{"compound": "GaAs", "space_group": "F-43m", "system": "in tension along [111], other stresses relaxed", "method": "r2SCAN meta-GGA", "distance between the Ga-As neighbours that the load stretches most (at 12.5% tensile strain) [Å]": 2.725, "distance between the Ga-As neighbours that the load stretches most (at 15% tensile strain) [Å]": 2.814, "distance between the Ga-As neighbours that the load stretches most (at 17.5% tensile strain) [Å]": 2.913}